Simulation summary

Ge2Mn2Th (No. 139) by r2SCAN => volume per atom 18.9 Å³/atom
Al3Ga2Ta2Zn (101) (No. 115) by r2SCAN => surface energy γ 1.93 J/m²
ordered Sb2Se1.5S1.5 (No. 26), F in an interstitial position by the study of a defect (r2SCAN+rVV10, against HSE06's band edges) => energy of formation of the defect with the Fermi energy at the gap centre, in the growth limit that favours it 0.27 eV, interstitial formation energy at mid-gap (elemental reference) -2.84 eV
BiNa2Sn (No. 123), element: Na by r2SCAN, with a core hole => average Na 1s binding energy (core-hole method) 1071.71 eV, maximum Na 1s BE difference between sites 0.00 eV